Calculated properties

We ran r2SCAN ΔSCF on r2SCAN+rVV10 geometries on a Si atom (in C2H6ClSi; bonded to 2 C and Cl, and to O of the surface) of reacted SiMe2Cl2 (split into C2H6ClSi (on Hf and O) and Cl (on Hf)) on hydroxylated monoclinic HfO2(-111), with 2.3 terminal OH and 2.3 bridging OH per nm² (coverage 0.76 per nm²) (remark: its lab check passed, but had no case like this; other products may be lower) and found that its Si 2p3/2 core-level binding energy (CLBE, from the surface's pre-adsorption vacuum level, aligned to one measured peak) is 106.63 eV. When a Ga_Si-Zr_Si pair in low quartz (SiO2) (net spin moment: 2 μB for charge +1, 1 μB for charge 0, metastable defect configuration for charge 0) is calculated with r2SCAN (remark: it has rearranged away from the named sites; the same atoms are lower as another defect; one vibration describes it poorly; one charge would lose its carrier to a band; such values missed their lab check), the effective phonon energy at charge +1, +1/0 configuration coordinate is 30 meV, the Huang–Rhys factor S for relaxation in charge state 0 from the geometry of charge state +1 is 73, the effective phonon energy at charge 0, +1/0 configuration coordinate is 34 meV and the spectral width of the emission at T = 0 K (e⁻ capture, initial q = +1) is 0.49 eV.